Computed values

| Crystal | Space group | Case | Method | E − E(P1 order, 71% unlike pairs) [meV per atom] |
|---|---|---|---|---|
| Y2Ga2AlInN6 | P1 | P1-type order, 43% pairs of dissimilar atoms | GGA-PBE | 0.756 |